{"formula": "Co6VTiN2", "sg": "Fm-3m, #225", "xc": "WC", "remark": "doubtful: it includes the strain energy of another functional's geometry", "VCo3N–TiCo3N mixing energy (Pm-3m endmembers as reference) [meV/atom]": -2.541}